Computed values

When ullmannite-type BiIrSe is calculated with r2SCAN+rVV10, the density is 12.62 g/cm³, the energy above competing phases is -79 meV/atom and the cohesive energy is 4.57 eV/atom. As measured, it has a density of 12.82 g/cm³ (pyrite type, 298 K, ordered, X-ray density). When SnTe5 (P2/m, monoclinic) is calculated with optB86b-vdW, the density is 6.49 g/cm³, the energy above competing phases is 39 meV/atom and the states at Fermi level is 0.50 per eV per atom.